DFT results

crystal, symmetry, case, theory, remark, largest spin moment on one atom [μB]
Al4GaIn2P7, "Imm2, orthorhombic", "neutral missing indium atom (V(In)), 28-atom host supercell", vdW-DF-C09, -, 0.502
WCrN2, "R3m, rhombohedral", -, HISS, not the ground state, 3.025
M-TaYO4, -, "bromine at the oxygen position (Br(O)) (3-fold site), 1-in-16 replacement", r2SCAN, "doubtful: differences from other cells or methods may come from unequal k-meshes, smearings or other settings", 0.255
Ir2YO6 (11-20), "P-31m, trigonal", 10.4 Å slab, LDA, "not the ground state; doubtful: the cells may differ in a second way, such as a distortion that only some of them made, so their differences needn't come from the stated change", 0.001
Fe2MnF8 (101), "I-42m, tetragonal", 13.0 Å slab, r2SCAN, not the ground state, 4.453
PrAsO4, I41/a, -, HSE06, -, 1.889
MoYO4, "I41/amd, tetragonal", -, HISS, -, 0.543
Ba2RuInO6, Fm-3m, -, PBEsol, not the ground state, 1.616